Calculated properties

## amorphous In-Zn oxide (In:Zn = 1:3), O atom (bonded to 1 In and 3 Zn; 3.36 Å from the defect) at an O vacancy (charge 0; the missing O was bonded to 1 In and 3 Zn; nearest metals Zn at 1.8 Å, Zn at 1.8 Å, Zn at 1.8 Å, In at 2.2 Å and Zn at 3.1 Å)
r2SCAN results
remark: not checked against measurements; a learned potential made the glass; includes a lasting rearrangement of the glass; with the core hole its sign may differ
initial-state O 1s binding-energy shift (relative to its element's mean in the defect-free film): -0.25 eV
initial-state O 1s binding-energy shift (relative to the same atom without the defect): -0.07 eV

## O2_i molecule in a-In-Ga-Zn-O at an In:Ga:Zn atomic ratio of 4:2:3, void-adjacent site where it sits as triplet O2 in charge state 0, one O not bonded to any metal, the other bonded to In at 2.58 Å
r2SCAN results
remark: a learned potential made the glass; not checked against measurements, and a related check on crystals missed; one site in one model
effective correlation energy U: 0.18 eV

## Ge(100)-(2×1):H with one H bonded to each Ge of every dimer, band of the bend of GeH bonded to three Ge (6 modes per cell) at the reacting site after the step Ge-H* + Hf(NMe2)4 → Ge-Hf(NMe2)3* + HNMe2, cell area 1.3 nm²
PBEsol results
remark: the product may have lower forms
harmonic wavenumber (intensity-weighted mean): 530 cm-1

## layered hexagonal (held flat) GaN with Gd on 8.33% of the cation sites, clamped to the wurtzite phase's (0001) plane at +2% biaxial strain, one quasi-random Ga44Gd4N48 cell
r2SCAN results
remark: the same calculation in HSE06 missed its lab check; 4f levels left out
calculated band gap (counting any defect levels): 1.88 eV

## 6-layer stack of InSe in AbbA BccB AbbA BccB AbbA BccB stacking, stacking written from the bottom layer up, anion sites capitalized
r²SCAN+rVV10 results
remark: not checked against measurements
mean electrostatic potential at layer 5's atoms minus layer 4's (from the bottom): 1.7 mV
electron transfer upward from layer 4 to layer 5: -0.34 ×10¹² cm⁻²
mean electrostatic potential at layer 6's atoms minus layer 5's (from the bottom): -16.2 mV
electron transfer upward from layer 5 to layer 6: 0.46 ×10¹² cm⁻²

## LaNiPO (space group P4/nmm), r2SCAN structure
HSE06 + Boltzmann transport with a constant mean free path results
remark: the same calculation in r2SCAN missed its lab check; so anisotropic that a polycrystal's value can lie far from the mean; numerically unsure, as it hardly conducts in one direction
apparent carrier density from the size of the mean Hall coefficient at 295 K: 9.89 ×10²² cm⁻³

## yttrium monosilicide (space group Cmcm), Y_i
PBEsol + transition-state theory with r²SCAN vibrations results
remark: the same calculation in r2SCAN missed its lab check on diffusion in compounds
log10 of the defect's own diffusion coefficient in cm²/s at 300 °C (along a): -8.7

## Si3H8 adsorbed on C49 TiSi2(021) with Si termination (a < c < b setting)
detailed balance with unit sticking on rev-vdW-DF2 results
remark: this method missed its lab check on binding energies; an adsorbate has partly split
log10 of the desorption rate constant in s⁻¹ (200 °C): 7.6
log10 of the desorption rate constant in s⁻¹ (300 °C): 9.4
log10 of the desorption rate constant in s⁻¹ (400 °C): 10.7

## splitting of adsorbed C2 into 2 adsorbed carbon atoms on the (110) surface of tungsten
optB88-vdW//rev-vdW-DF2 results
remark: not checked against measurements
reaction energy (each species adsorbed separately): 0.24 eV

## the antiphase boundary on (3 1 0) with displacement vector 1/2[1 -1 1] in CsCl-type RhAl
r2SCAN results
excess volume per area: 0.26 Å
shortest Al-Al distance: 2.79 Å
shortest Al-Rh distance: 2.45 Å
shortest Rh-Rh distance: 2.83 Å

## bare anatase TiO2(101), O atom (in MoO2; bonded to Mo, and to Ti of the surface) of the adsorbed product of the step MoO2Cl* → MoO2* + Cl* (earlier: MoO2Cl2 dissociates at its bond to Cl), coverage 0.86 per nm²
r²SCAN+rVV10 results
remark: the product may have lower forms
bond length O-Mo: 1.80 Å
bond length O-Ti (to the surface): 1.99 Å
height above the adsorbate-free surface's top heavy atom: 1.2 Å

## gas-phase dissociative ionization e⁻ + Ga(iPr)3 → Ga(iPr)2 + iPr⁺ + 2 e⁻
PBE0-D3(BJ)//ωB97X-D3(BJ) results
remark: not checked against measurements
thermochemical threshold energy at 0 K: 9.98 eV

## amorphous InGaZnO4 generated with a cooling rate of 270 K/ps, In atom (bonded to 5 O; 2.57 Å from the defect) at interstitial H (charge -1; as H on metal; nearest metals In at 1.8 Å, In at 1.9 Å, In at 2.6 Å, Zn at 3.2 Å and In at 3.6 Å)
r2SCAN results
remark: such values missed their lab check, which had only other elements; a learned potential made the glass; usually not the lowest form at this charge
quadrupole coupling C_Q of ¹¹⁵In: -251 MHz
field-gradient asymmetry η: 0.68

## two-atom system of uncharged Kr and Lu in free space, lowest unrestricted SCF solution located
scalar-relativistic r²SCAN results
net number of unpaired spins (3.75 Å apart): 1

## non-crystalline Al2O3 with 7.2 surface OH groups per square nanometer, inhibitor layer of butylphosphonic acid (bound by BuPO3H2 + OH* → PC4H10O3* + H2O), 1.11 nm² supercell
ωB97M-V//r²SCAN+rVV10 results
remark: r2SCAN+rVV10 missed its lab check on layers' densities and losses; one patch of a glass that a learned potential made; the slab has a lower form
reaction energy per added molecule (from 5.4 to 6.3 per nm²): 3.70 eV

## chlorine-on-oxygen substitutional defect in In2O3 (amorphous), 4-fold O site, pre-defect In–O distances 2.05/2.11/2.20/2.23 Å
HSE06 results
remark: a learned potential made the glass; not checked against measurements; one site in one model
reaction energy of filling the O vacancy (negative if favourable) (from ½Cl2, charge 0 when empty and +1 when filled, Fermi level at the conduction band minimum): -1.30 eV
reaction energy of filling the O vacancy (negative if favourable) (from ½Cl2, charge +2 when empty and +1 when filled, Fermi level at the conduction band minimum): -1.04 eV

## peroxide defect formed by hole self-trapping (charge state +2) in amorphous In-Ga-Zn-O (In:Ga:Zn = 1:1:4), in a few-Å radius around a VBM O site, initial first shell: 4 Zn at 1.93, 1.98, 2.00, 2.04 Å
HSE06 results
remark: a learned potential made the glass; not checked against measurements, and a related check on crystals missed; one site in one model
transition level below conduction band (+2/0): 1.77 eV
transition level above valence band (+2/0): 0.64 eV

## wurtzite GaN containing 33.3 at.% ytterbium relative to total cations, fully relaxed, single Ga32Yb16N48 SQS
r2SCAN results
remark: the same calculation in r2SCAN+rVV10 missed its lab check
optical permittivity perpendicular to c: 5.79
optical permittivity along c: 5.91

## Cu native-oxide surrogate, Cu2O(100) with 5.6 bridging OH per square nanometer, dicarbonyl(methylcyclopentadienyl)(nitrosyl)molybdenum adsorbed, 1.43 nm² supercell
transition-state theory on rev-vdW-DF2//r²SCAN+rVV10 results
remark: not checked against measurements
Arrhenius activation energy of molecular desorption (250 °C): 0.61 eV
log10 of the rate constant of molecular desorption in s⁻¹ (150 °C): 10.7
log10 of the rate constant of molecular desorption in s⁻¹ (250 °C): 12.1
log10 of the rate constant of molecular desorption in s⁻¹ (350 °C): 13.1

## monoclinic hafnia (space group P21/c), (Al_Hf + N_O) complex, q = -1, S = 1/2, 3-fold coordinated O site with a mean Hf–O distance of 2.08 Å, approximate C1 symmetry
r²SCAN on HSE06 geometries results
remark: this charge is never the stable one
net spin on all the Al atoms: -0.01 electrons
net spin on all the Hf atoms: 0.00 electrons
net spin on all the N atoms: 0.86 electrons
net spin on all the O atoms: 0.14 electrons

## a 4-atom Ru cluster on Pt(111), lowest form found, unreacted with the surface
r²SCAN+rVV10 results
remark: this method missed its lab check; includes a change of the slab's own moment; the program warned about an electronic state
binding energy per atom against isolated adatoms (positive if bound): 0.41 eV
energy to detach one atom as an isolated adatom: 0.62 eV

## the aqueous cleavage of the Si-O bond of Si(OH)3-OSiH3 (a cluster model of SiO2) by water, 4 further explicit waters, in pure water, associative path
PBE0-D3(BJ)/SMD//B3LYP-D4 results
remark: this method missed its lab check; in ωB97M-V/SMD it lies below a neighboring minimum, so is no barrier from that side
Gibbs energy of the second transition state relative to the separated reactants (H transfer, 25 °C): 76.4 kJ/mol
Gibbs energy of the third transition state relative to the separated reactants (Si-O breaks, 25 °C): 74.4 kJ/mol

## In2IrLi (space group Fm-3m), cell and coordinates from the r²SCAN meta-GGA
LAK + Boltzmann transport with a constant mean free path results
remark: the same calculation in r2SCAN missed its lab check
ordinary weak-field Hall coefficient at 295 K (negative if electron-like): 0.707 ×10⁻¹⁰ m³/C

## gas-phase negative ion formation via e⁻ + SiFClBr → SiClBr⁻ + F
CCSD(T)//ωB97X-D3(BJ) results
remark: not checked against measurements
thermochemical threshold energy at 0 K: 3.32 eV